First-principles data

When La on Hf's site next to Nb on Hf's site in monoclinic HfO2 [P21/c] (charge +1, spin 1/2, about C1 symmetry, nucleus: Nb with 7 O at 1.87 to 2.27 Å, part of the defect, 4.62 Å from the atom with the most spin) is calculated with r2SCAN on HSE06 geometries, the Voronoi spin population of the atom is 0.000 electrons. When a F atom occupying a N lattice site next to a F atom occupying a N lattice site in wurtzite GaN [P63mc] (charge +1, spin 1/2, about C1 symmetry, nucleus: F with 2 Ga at 1.88 to 2.11 Å, part of the defect, 2.91 Å from the atom with the most spin) is calculated with PBEsol on HSE06 geometries (remark: this charge is never the stable one), the Voronoi spin population of the atom is 0.029 electrons. When a B atom occupying a Si lattice site next to a P atom occupying a Si lattice site in sinoite (Si2N2O) (charge -1, spin 1/2, about C1 symmetry, nucleus: Si with 1 O at 1.63 Å and 3 N at 1.71 to 1.74 Å, 3.16 Å from the atom with the most spin) is calculated with HSE06 (remark: this charge is never the stable one), the Voronoi spin population of the atom is 0.021 electrons, the s contribution to the site's PAW-sphere spin magnetisation is 0.006 electrons, the site-projected net spin of p character (PAW sphere) is 0.009 electrons and the d contribution to the site's PAW-sphere spin magnetisation is 0.002 electrons. We ran PBEsol on HSE06 geometries on Cl on O's site next to F on O's site in alpha-Al2O3 [R-3c] (charge +1, spin 1/2, about C1 symmetry, nucleus: F with 2 Al at 1.77 to 1.81 Å, part of the defect, 2.51 Å from the atom with the most spin) (remark: this charge is never the stable one) and found that its Voronoi spin population of the atom is 0.140 electrons. We ran r2SCAN on HSE06 geometries on Sb on Si's site next to Se on Si's site in diamond cubic Si [Fd-3m] (charge 0, spin 1/2, about C3v symmetry, nucleus: Si with 4 Si at 2.36 Å, 3.67 Å from the atom with the most spin, mean of 6 alike) (remark: probably depends on the cell's size) and found that its Voronoi spin population of the atom is 0.012 electrons. When Al on Hf's site next to W on Hf's site in HfZrO4 [Pc] (polar orthorhombic phase, Hf and Zr in alternate (001) planes, charge -2, spin 3/2, about C1 symmetry, nucleus: W with 6 O at 2.07 to 2.17 Å, part of the defect and with the most spin) is calculated with r2SCAN on HSE06 geometries, the Voronoi spin population of the atom is 2.145 electrons. We ran r2SCAN on HSE06 geometries on a Cl atom occupying an O lattice site next to a Zn atom occupying a Ga lattice site in β-Ga2O3 (charge +1, spin 1/2, on the Ga site with 4 O at a mean 1.84 Å and the O site with 3 Ga at a mean 1.91 Å, about C1 symmetry, nucleus: Ga with 4 O at 1.81 to 1.89 Å, 3.26 Å from the atom with the most spin) and found that its Voronoi spin population of the atom is -0.003 electrons. When a Cu atom occupying a Zn lattice site next to a Mg atom occupying a Zn lattice site in wurtzite ZnO [P63mc] (charge +1, spin 1, about C1 symmetry, nucleus: Cu with 4 O at 1.89 to 1.90 Å, part of the defect and with the most spin) is calculated with DD-PBE0 on HSE06 geometries, the Voronoi spin population of the atom is 0.996 electrons. We ran PBEsol on HSE06 geometries on a Fe atom occupying an In lattice site in cubic InP [F-43m] (charge -1, spin 2, about D2d symmetry, nucleus: Fe with 4 P at 2.43 Å, part of the defect and with the most spin) (remark: a mean over unlike nuclei or directions; another electronic state than HSE06's) and found that its Voronoi spin population of the atom is 3.303 electrons. When a Fe atom occupying a Hf lattice site in HfSiO4 [I41/amd] (charge -1, spin 5/2, about D2d symmetry, nucleus: Si with 4 O at 1.62 to 1.63 Å, 3.56 Å from the atom with the most spin, mean of 4 alike) is calculated with DD-PBE0 on HSE06 geometries, the Voronoi spin population of the atom is 0.005 electrons. We ran r2SCAN on HSE06 geometries on antisite C on the Si sublattice next to a Mg atom occupying a Si lattice site in 4H-SiC (4H polytype, charge +1, spin 3/2, on the hexagonal site of Si and the quasi-cubic site of Si, about Cs symmetry, nucleus: Si with 4 C at 1.85 to 1.88 Å, 1.85 Å from the atom with the most spin, mean of 2 alike) and found that its Voronoi spin population of the atom is 0.014 electrons. We ran PBEsol on HSE06 geometries on a Nb atom occupying a Zr lattice site next to a Si atom occupying a Zr lattice site in monoclinic ZrO2 (charge -1, spin 1, about C1 symmetry, nucleus: Si with 4 O at 1.65 to 1.69 Å, part of the defect, 3.6 Å from the atom with the most spin) and found that its Voronoi spin population of the atom is 0.011 electrons. We ran HSE06 on an Ir atom occupying a Sn lattice site in rutile SnO2 [P42/mnm] (charge +2, spin 1/2, about D2h symmetry, nucleus: Sn with 6 O at 2.04 to 2.16 Å, 3.75 Å from the atom with the most spin, mean of 4 alike) and found that its Voronoi spin population of the atom is -0.001 electrons and its site-projected net spin of p character (PAW sphere) is -0.001 electrons. We ran r2SCAN on HSE06 geometries on a substitutional In atom next to a substitutional S atom in diamond-cubic Ge [Fd-3m] (at the measured lattice, charge 0, spin 1/2, about C3v symmetry, nucleus: Ge with 4 Ge at 2.45 to 2.46 Å, 9.8 Å from the atom with the most spin, mean of 3 alike) (remark: the cell is far too small for this state; sensitive to the k-mesh) and found that its Voronoi spin population of the atom is 0.004 electrons. When a Co atom occupying a Ga lattice site in ZnGaInO4 [P2/m] (Ga and Zn ordered in rows, charge -1, spin 3/2, about Cs symmetry, nucleus: Co with 5 O at 2.00 to 2.26 Å, part of the defect and with the most spin) is calculated with PBEsol on HSE06 geometries, the Voronoi spin population of the atom is 2.576 electrons. When a C atom occupying a N lattice site next to a Mg atom occupying a Si lattice site in β-Si3N4 (charge 0, spin 1/2, on the N site with 3 Si at a mean 1.73 Å, about C1 symmetry, nucleus: Si with 3 N at 1.71 to 1.73 Å and 1 C at 1.91 Å, 1.91 Å from the atom with the most spin, the lower in isotropic coupling's size of 2 such) is calculated with HSE06, the Voronoi spin population of the atom is 0.006 electrons, the s contribution to the site's PAW-sphere spin magnetisation is -0.002 electrons, the site-projected net spin of p character (PAW sphere) is -0.002 electrons and the d contribution to the site's PAW-sphere spin magnetisation is 0.005 electrons.